Computed values

initially bare Cu(111), then modified (added H: 6.1 per nm²), recoil ejection of H from the surface, kick along the outward normal to the H atom, which has 3 H-Cu bonds to the surface and is outermost, 0.66 nm² cell at 0 K, one trajectory after a recoil of 2.816 eV by r2SCAN molecular dynamics -> upward displacement of the H atom at 2.39 fs 0.54 Å, upward displacement of the H atom at 5.28 fs 1.06 Å, upward displacement of the H atom at 9.55 fs 1.58 Å, upward displacement of the H atom at 14.9 fs 2.01 Å
O located at the Σ7 (321)[1̄11] symmetrical tilt grain boundary in body-centred cubic W, one solute atom per 0.94 nm² by r²SCAN (remark: not checked against measurements) -> free surface segregation energy of an interstitial solute relative to bulk W, solute left in place on cleaving (< 0 when bound) -5.51 eV
monoclinic hafnium oxide [P2₁/c, no. 14], Mn_{Hf} defect, charge +2, spin 5/2, about C1 symmetry, nucleus: O with 1 Mn at 2.05 Å and 2 Hf at 2.29 to 2.39 Å, 2.05 Å from the atom with the most spin by HSE06 -> ¹⁷O A_iso -11.5 MHz, ¹⁷O axial hyperfine parameter b with A∥ = a + 2b -25.0 MHz, nuclear quadrupole coupling constant of ¹⁷O -12.9 MHz, asymmetry of the EFG tensor 0.39, spin density integrated over the atom's Voronoi cell 0.877 electrons, PAW-sphere s spin population of the atom 0.013 electrons
amorphous 1:1:2 indium-gallium-zinc oxide, Zn atom (bonded to 4 O at 1.90 to 2.22 Å), defect-free, quenched sample 1 by r2SCAN with semicore states (remark: such values missed their lab check; a learned potential made the glass; the sign means little, as η is near 1) -> ⁶⁷Zn quadrupole coupling constant (C_Q) 30.3 MHz
amorphous InGaZnO₄ with a surface OH density of 6.9 nm⁻², Si atom (bonded to 2 N and 2 C) of intact adsorbed SiMe2(NMe2)2, coverage 0.86 per nm² by HSE06 ΔSCF on r2SCAN+rVV10 geometries (remark: its lab check passed, but had no case like this; one small patch, and a learned potential made the glass; the surface is metastable, as it has a lower form; a bond of the surface opens) -> Si 2p3/2 XPS binding energy referred to the vacuum level of the surface before adsorption and calibrated to a single measured peak 106.14 eV
gas-phase reaction B(OEt)3 → B(OEt)2 + OEt by a collision-limit estimate on ωB97M(2)//PBE0-D3(BJ) (remark: not checked against measurements) -> upper-bound log10 k(p→∞) at 200 °C, with k in s⁻¹ -40.9, upper-bound log10 k(p→∞) at 300 °C, with k in s⁻¹ -30.0, upper-bound log10 k(p→∞) at 400 °C, with k in s⁻¹ -22.4
an O vacancy near the interface of amorphous ZrO2 on amorphous Al2O3, 3.0 Å into the amorphous Al2O3 from interface 1, at a site bonded to 3 Al, Fermi level at the VBM of amorphous ZrO2, against O2 molecules by r²SCAN (remark: one site in one model; not converged with the cell's size; a lower structure may be missing; not checked against measurements) -> E^f (q = +2) -0.52 eV
the gas-phase dissociative electron attachment e⁻ + IrCp(OH2) → Ir(OH2) + Cp⁻ by ωB97M-V//ωB97X-D3(BJ) (remark: not checked against measurements; includes a large, rough spin-orbit shift; a ground state's spin is unsure) -> minimum energy thermochemically required for the reaction at 0 K 1.66 eV
MeOH adsorbed on bare TiN(100), coverage 0.86 per nm², intact by r2SCAN+rVV10 (remark: the program warned about an electronic state) -> adsorption-induced deformation energy of the surface 0.05 eV, molecular deformation energy on adsorption 0.01 eV, adsorbate-surface interaction energy relative to the deformed fragments -0.90 eV, nonlocal dispersion contribution to the adsorption energy -0.21 eV, zero-point vibrational energy difference upon adsorption 0.06 eV, maximum harmonic frequency of the adsorbate 3694 cm⁻¹
gallium nitride (GaN), (As_{N} + As_{N}) complex, in its lowest form at each charge by DD-r2SCAN (remark: not checked against measurements) -> (2+/+) CTL above the VBM 1.29 eV, d(E_T − E_V)/dp, +2/+1 level 6 meV/GPa, shift per unit pressure of the (+2/+1) trap depth measured from the conduction band edge, E_C − E_T 31 meV/GPa
gaseous CH3N(CH3)CHCH2, 10 Pa in 100 Pa of N2 by unimolecular rate theory on CCSD(T)//PBE0-D3(BJ) (remark: the same calculation in ωB97M-V missed its lab check on main-group rates; faster routes may be missing) -> log k upper limit (base 10, k in s⁻¹) for total one-step unimolecular decomposition at 100 °C -21.2, log k upper limit (base 10, k in s⁻¹) for total one-step unimolecular decomposition at 200 °C -12.8, log k upper limit (base 10, k in s⁻¹) for total one-step unimolecular decomposition at 300 °C -7.3, log k upper limit (base 10, k in s⁻¹) for total one-step unimolecular decomposition at 400 °C -3.4, conservative (lower-bound) decomposition temperature, total one-step unimolecular rate of 0.01 s⁻¹ 445 °C
SnS-structured monolayer SnSe, at +2% strain along the zigzag axis with the other axis held, uniform polarization reversal at fixed lattice, at the transition state by r2SCAN+rVV10 (remark: not checked against measurements) -> minimum Sn–Se distance for 5-fold coordinated Sn 2.67 Å, longest Sn-Se distance for 5-coordinate Sn 3.29 Å